First-principles data

According to DFT-r2SCAN, CsPb2F5 in #139 has a static dielectric constant ε_0 of 19.3.

According to DFT-PBEsol, HfTiSi in #69 (remark: without LO-TO splitting) has a top zone-centre optical mode of 399 cm^-1.

According to MACE-MPA-0+D3(BJ) (machine-learned potential), alpha-trigermanium tetranitride (under uniaxial strain of +1.2% in the [11-20] direction) has an elastic strain energy of 1.181 meV/atom and a stress along the uniaxial loading direction (positive for tension) of 2.514 GPa.

According to DFT-r2SCAN, AgPbTeF in P4/nmm (at 3 GPa) has a ΔV/V_0 of -4.752 %.

According to MS-PBEl, Ag3Ga in #221 has a theoretical VBM–CBM gap of 0.00 eV.

At the DFT-r2SCAN level, YScAl2N4 in #12 ((001) in-plane biaxial strain of +4.5%, no out-of-plane cell relaxation) (remark: doubtful: two programs disagree under PBEsol) shows a longest Al bond length in the first coordination shell of 2.337 Å.

According to DFT (LDA), RuIrAu2 in #119 has a compression modulus of 272 GPa.

At the DFT-PBEsol level, LaGaSi2 in #164 (remark: without LO-TO splitting) shows a top zone-centre optical mode of 351 cm^-1.

According to rigid-ion Morse (force field), gamma-magnesium orthogermanate (under uniaxial strain of +1.2% in the [001] direction) has an elastic strain energy of 0.793 meV/atom and a stress along the uniaxial loading direction (positive for tension) of 2.039 GPa.

According to DFT-HSE06, CsLiAg2Te2 in #164 has a theoretical VBM–CBM gap of 1.48 eV.

At the r2SCAN+D3(BJ) level, LiAgAl2S4 in #82 shows a formation energy from the elements of -1.25 eV per atom.

According to MACE-MPA-0 (machine-learned potential), SrCa5Te6 in #12 has a compression modulus of 34 GPa.